DFT (r2SCAN) run on Al-for-N substitution in the TiN(111)/a-HfO2/TiN(111) stack (excess O: 5.2 nm⁻²), outermost electrode layer at interface 1, site coordinated by 6 Ti, 8.6×10¹³ cm⁻² (remark: one site in one model; the defect moves or rebonds away from this site; includes a wider rearrangement of the stack; not checked against measurements) finished: formation energy at the electrode's Fermi level (against fcc Al and N2 molecules) = 5.87 eV
hybrid DFT (HSE06) run on H interstitial in a metal–insulator–metal stack of amorphous Al2O3 with W(110) electrodes, z = 8.7 Å from the electrode's outer plane, interface 1, within a-Al2O3, 8.8×10¹³ cm⁻² (remark: one site in one model; a lone defect's would differ; only one void was searched; not checked against measurements) finished: formation energy at the electrode's Fermi level (against H2 molecules) = 1.29 eV
DFT (r2SCAN) run on interstitial oxygen in a monoclinic ZrO2(010) stack between TiN(001) electrodes, in the electrode, 4.1 Å from interface 1, 9.2×10¹³ cm⁻² (remark: one site in one model; the defect moves or rebonds away from this site; only metastable here; not checked against measurements) finished: formation energy at the electrode's Fermi level (against O2 molecules) = 1.49 eV
hybrid DFT (HSE06) run on interstitial O in a stack of a-HfO2 between W(110) electrodes, O-enriched by 6.2 per nm², z = 8.5 Å from the electrode's outer plane, interface 1, within a-HfO2, 8.8×10¹³ cm⁻² (remark: one site in one model; includes a wider rearrangement of the stack; a lone defect's would differ; only one void was searched; not checked against measurements) finished: formation energy at the electrode's Fermi level (against O2 molecules) = -3.52 eV